Calculated properties

crystal & space group & system & functional & remark & result \\
\hline
Mg$_2$Cd$_4$Ge$_3$ & Immm & - & r2SCAN+rVV10 & - & B$_0$ 59 GPa \\
Ga$_5$As$_4$P & R3m & - & r2SCAN+rVV10 & - & mass density 5.13 g cm⁻³; ΔE vs. competing phases 6 meV per atom; cohesive energy of the solid 3.54 eV atom⁻¹ \\
MgNb$_3$Fe$_2$Co$_2$Al$_{16}$ & P4/mmm & - & DFT-r2SCAN & - & maximum local magnetic moment 0.89 Bohr magnetons; μ_0M_s 0.00 T; abs(P(E$_F$)) 0.00 % \\
Ca2Al5F19 & P21/m & - & DFT-HSE06 & - & computed smallest direct gap 9.37 eV \\
Sc$_2$Ga$_3$N$_5$ & P3m1 & - & DFT-r2SCAN & - & atomic volume 11.4 Å³/atom \\
cubic Ta₁₅MnC₁₆ & Im3̄m & double counting: fixed, bands: pbesol, kelvin: 600 & PBEsol+DMFT at 600 K with a fixed double counting & - & percentage of magnetic-ion-derived states at the poorer edge of the DMFT gap E$_g$, reported as 0 if E$_g$ is zero or set by a wide band 0.00 % \\
Mo$_7$Si$_5$ & P1 & - & the learned potential PET-MAD, at its own relaxed structure and not DFT's & - & volume after relaxation with a machine learning potential 14.36 Å³/atom; ML-potential energy of formation for structures optimised with the same potential -0.263 eV atom⁻¹; MLIP energy above competing phases (MLIP-relaxed structures) 147 meV per atom \\
Ti$_2$FeCoSi & Imm2 & - & DFT-r2SCAN & - & ΔH$_f$ -0.37 eV atom⁻¹ \\
Tl$_2$Cd$_3$Te$_4$ & Pm & treated as non-magnetic & r2SCAN+rVV10 & - & B$_0$ 34 GPa \\
Ca3O2Br2 & C2/m & - & DFT-r2SCAN & - & mass density 3.33 g cm⁻³; ΔE vs. competing phases 62 meV per atom; cohesive energy of the solid 4.85 eV atom⁻¹ \\
Ca$_3$SiSe$_5$ & Pmn2$_1$ & - & DFT-r2SCAN & - & mass density 3.59 g cm⁻³; ΔE vs. competing phases 77 meV per atom; cohesive energy of the solid 4.26 eV atom⁻¹ \\
Co$_2$NiAl$_2$ & I4mm & - & DFT-PBEsol & - & B$_0$ 190 GPa \\
D019 Fe$_3$Ge & - & - & DFT-r2SCAN & - & ΔH$_f$ -0.04 eV atom⁻¹ \\
Ba$_3$Ru$_2$O$_7$ & I4/mmm & - & DFT-r2SCAN & the magnetic order is undecided & maximum local magnetic moment 1.14 Bohr magnetons; μ_0M_s 0.28 T; abs(P(E$_F$)) 77 %; energy change from FM to the most stable non-FM ordering 1 meV per magnetic atom \\
ZrTi$_5$C$_6$ (10-1) surface & C2/m & - & DFT-r2SCAN & - & work function 4.44 eV \\
Cs$_2$SrHgBi$_2$ & Pmc2$_1$ & - & DFT-r2SCAN & - & atomic volume 49.3 Å³/atom \\